Simulation summary

B2GP-PLYP-D3(BJ)//ωB97X-D3(BJ) predicts that gaseous SbO2Cl (name: chlorodioxoantimony) (remark: not checked against measurements) has a vertical ionization potential of 11.56 eV, an ionization energy (adiabatic) of 11.03 eV, an electron affinity (vertical) of 1.95 eV, an EA_ad of 3.32 eV and an anion vertical electron detachment energy (VEDE) of 4.71 eV. r2SCAN-D4//ωB97X-D3(BJ) gives gaseous Bi(SH)3 (name: tris(sulfanyl)bismuth) (remark: not checked against measurements) a vertical ionization potential of 8.68 eV, an ionization energy (adiabatic) of 8.33 eV, an electron affinity (vertical) of 0.86 eV, an EA_ad of 1.58 eV and an anion vertical electron detachment energy (VEDE) of 2.75 eV. ωB97M-V//ωB97X-D3(BJ) gives gaseous HfCpMe2 (name: (cyclopentadienyl)dimethylhafnium) (remark: not checked against measurements) a vertical ionization potential of 6.16 eV, an ionization energy (adiabatic) of 5.93 eV, an electron affinity (vertical) of 0.15 eV, an EA_ad of 0.25 eV and an anion vertical electron detachment energy (VEDE) of 0.30 eV. PBE0-D3(BJ)//ωB97X-D3(BJ) gives gaseous SiCpMe2 (name: (cyclopentadienyl)dimethylsilicon) (remark: not checked against measurements) a vertical ionization potential of 7.10 eV, an ionization energy (adiabatic) of 5.46 eV, an electron affinity (vertical) of 0.49 eV, an EA_ad of 1.14 eV and an anion vertical electron detachment energy (VEDE) of 1.76 eV. B2GP-PLYP-D3(BJ)//ωB97X-D3(BJ) predicts that gaseous InMe2(OiPr) (name: isopropoxodimethylindium) (remark: not checked against measurements) has a vertical ionization potential of 9.02 eV, an ionization energy (adiabatic) of 8.19 eV, an EA_ad of 0.50 eV and an anion vertical electron detachment energy (VEDE) of 1.36 eV. B2GP-PLYP-D3(BJ)//ωB97X-D3(BJ) predicts that gaseous GeMe3(OtBu) (name: (tert-butoxy)trimethylgermane) (remark: not checked against measurements) has a vertical ionization potential of 9.20 eV and an ionization energy (adiabatic) of 8.67 eV. ωB97M-V//ωB97X-D3(BJ) gives gaseous GeCl3 (name: trichlorogermyl radical) (remark: not checked against measurements) a vertical ionization potential of 9.64 eV, an ionization energy (adiabatic) of 8.49 eV, an electron affinity (vertical) of 2.90 eV, an EA_ad of 3.87 eV and an anion vertical electron detachment energy (VEDE) of 4.50 eV. r2SCAN-D4//ωB97X-D3(BJ) predicts that gaseous GaMe (name: methylgallium) (remark: this method's mean absolute error is over its lab check's limit) has a vertical ionization potential of 7.84 eV. ωB97M-V//ωB97X-D3(BJ) gives gaseous SF5Cl (name: chloropentafluorosulfur) (remark: not checked against measurements) a vertical ionization potential of 12.73 eV, an electron affinity (vertical) of 0.74 eV and an anion vertical electron detachment energy (VEDE) of 4.38 eV. B2GP-PLYP-D3(BJ)//ωB97X-D3(BJ) gives gaseous V(iPr)Cl3 (name: trichloro(isopropyl)vanadium) (remark: not checked against measurements; spin-contaminated) a vertical ionization potential of 7.83 eV, an AIE (cation rearranges) of 8.16 eV, an electron affinity (vertical) of 2.83 eV, an EA_ad of 3.34 eV and an anion vertical electron detachment energy (VEDE) of 3.95 eV. ωB97M-V//ωB97X-D3(BJ) predicts that gaseous ZrCpF (name: (cyclopentadienyl)fluorozirconium) (remark: not checked against measurements) has a vertical ionization potential of 6.00 eV, an ionization energy (adiabatic) of 5.94 eV and an electron affinity (vertical) of 0.42 eV. PBE0-D3(BJ)//ωB97X-D3(BJ) predicts that gaseous ZrF4(PH3) (name: tetrafluoro(phosphine)zirconium) (remark: not checked against measurements) has a vertical ionization potential of 11.41 eV, an AIE (cation is a loosely bound fragment complex) of 9.59 eV, an EA_ad of 0.43 eV and an anion vertical electron detachment energy (VEDE) of 1.38 eV. ωB97M-V//ωB97X-D3(BJ) predicts that gaseous Si(NH2)3 (name: triamidosilicon) (remark: not checked against measurements) has a vertical ionization potential of 6.66 eV, an ionization energy (adiabatic) of 5.23 eV, an electron affinity (vertical) of 0.19 eV, an EA_ad of 0.81 eV and an anion vertical electron detachment energy (VEDE) of 1.50 eV. CCSD(T)//ωB97X-D3(BJ) gives gaseous Mo(CO)2 (name: dicarbonylmolybdenum) (remark: a ground state's spin is unsure) a vertical ionization potential of 7.46 eV. PBE0-D3(BJ)//ωB97X-D3(BJ) gives gaseous GeOCl2 (name: dichlorooxogermanium) a vertical ionization potential of 10.74 eV. r2SCAN-D4//ωB97X-D3(BJ) predicts that gaseous SiF2(SMe) (name: difluoro(methanethiolato)silicon) (remark: not checked against measurements) has a vertical ionization potential of 8.80 eV, an ionization energy (adiabatic) of 7.63 eV, an electron affinity (vertical) of 1.17 eV, an EA_ad of 1.99 eV and an anion vertical electron detachment energy (VEDE) of 2.69 eV. r2SCAN-D4//ωB97X-D3(BJ) gives gaseous NbF5(OH2) (name: aquapentafluoroniobium) (remark: not checked against measurements) a vertical ionization potential of 12.86 eV, an AIE (cation rearranges) of 11.53 eV, an electron affinity (vertical) of 0.62 eV, an EA_ad of 1.29 eV and an anion vertical electron detachment energy (VEDE) of 2.10 eV. r2SCAN-D4//ωB97X-D3(BJ) predicts that gaseous SeI3 (name: selenium triiodide) (remark: not checked against measurements) has a vertical ionization potential of 8.08 eV, an ionization energy (adiabatic) of 7.78 eV and an EA_ad of 3.63 eV. PBE0-D3(BJ)//ωB97X-D3(BJ) gives gaseous V(NEtMe)3 (name: tris(ethylmethylamido)vanadium) (remark: not checked against measurements) a vertical ionization potential of 6.34 eV, an AIE (cation rearranges) of 5.66 eV, an EA_ad of 0.65 eV and an anion vertical electron detachment energy (VEDE) of 1.14 eV. CCSD(T)//ωB97X-D3(BJ) gives gaseous Cu(OH) (name: hydroxocopper) (remark: not checked against measurements) a vertical ionization potential of 9.44 eV, an ionization energy (adiabatic) of 9.39 eV, an electron affinity (vertical) of 0.94 eV, an EA_ad of 0.94 eV and an anion vertical electron detachment energy (VEDE) of 1.05 eV. PBE0-D3(BJ)//ωB97X-D3(BJ) predicts that gaseous ReCl2 (name: rhenium dichloride) (remark: not checked against measurements) has a vertical ionization potential of 9.37 eV, an ionization energy (adiabatic) of 8.82 eV, an electron affinity (vertical) of 2.04 eV, an EA_ad of 2.05 eV and an anion vertical electron detachment energy (VEDE) of 2.09 eV. PBE0-D3(BJ)//ωB97X-D3(BJ) gives gaseous SnMe2 (name: dimethyltin) (remark: not checked against measurements) a vertical ionization potential of 7.90 eV, an ionization energy (adiabatic) of 7.57 eV, an electron affinity (vertical) of 0.69 eV, an EA_ad of 0.78 eV and an anion vertical electron detachment energy (VEDE) of 0.79 eV. r2SCAN-D4//ωB97X-D3(BJ) predicts that gaseous TeCl4 (name: tellurium tetrachloride) (remark: not checked against measurements) has a vertical ionization potential of 10.19 eV, an ionization energy (adiabatic) of 9.84 eV, an electron affinity (vertical) of 1.79 eV and an anion vertical electron detachment energy (VEDE) of 4.28 eV. B2GP-PLYP-D3(BJ)//ωB97X-D3(BJ) gives gaseous Cu(NH2)2 (name: diamidocopper) (remark: not checked against measurements; the double hybrid and the other functionals disagree) a vertical ionization potential of 7.29 eV, an electron affinity (vertical) of 2.25 eV and an EA_ad of 2.56 eV. ωB97M-V//ωB97X-D3(BJ) gives gaseous BF3(thf) (name: trifluoro(tetrahydrofuran)boron) (remark: not checked against measurements) a vertical ionization potential of 11.58 eV and an AIE (cation is a loosely bound fragment complex) of 9.79 eV. CCSD(T)//ωB97X-D3(BJ) predicts that gaseous GaH3(PMe3) (name: trihydrido(trimethylphosphine)gallium) (remark: not checked against measurements) has a vertical ionization potential of 9.58 eV and an AIE (cation is a loosely bound fragment complex) of 7.62 eV. PBE0-D3(BJ)//ωB97X-D3(BJ) predicts that gaseous AgMe (name: methylsilver) (remark: not checked against measurements) has a vertical ionization potential of 8.47 eV, an ionization energy (adiabatic) of 8.21 eV, an electron affinity (vertical) of 0.46 eV, an EA_ad of 0.53 eV and an anion vertical electron detachment energy (VEDE) of 0.54 eV. r2SCAN-D4//ωB97X-D3(BJ) predicts that gaseous PbF2 (name: lead difluoride) (remark: not checked against measurements) has a vertical ionization potential of 11.36 eV, an ionization energy (adiabatic) of 11.20 eV, an electron affinity (vertical) of 1.16 eV, an EA_ad of 1.32 eV and an anion vertical electron detachment energy (VEDE) of 1.46 eV. CCSD(T)//ωB97X-D3(BJ) predicts that gaseous SiMe(NMe2)2 (name: bis(dimethylamido)(methyl)silicon) (remark: not checked against measurements) has a vertical ionization potential of 6.33 eV, an ionization energy (adiabatic) of 5.09 eV, an electron affinity (vertical) of 0.23 eV, an EA_ad of 0.99 eV and an anion vertical electron detachment energy (VEDE) of 1.59 eV. CCSD(T)//ωB97X-D3(BJ) gives gaseous Nb(OH)4 (name: tetrahydroxoniobium) (remark: not checked against measurements) a vertical ionization potential of 6.89 eV, an ionization energy (adiabatic) of 5.75 eV, an EA_ad of 0.61 eV and an anion vertical electron detachment energy (VEDE) of 1.33 eV. B2GP-PLYP-D3(BJ)//ωB97X-D3(BJ) predicts that gaseous HfO (name: hafnium monoxide) (remark: not checked against measurements) has a vertical ionization potential of 7.77 eV. r2SCAN-D4//ωB97X-D3(BJ) predicts that gaseous ICN (name: cyanogen iodide) (remark: this method's mean absolute error is over its lab check's limit) has a vertical ionization potential of 10.64 eV.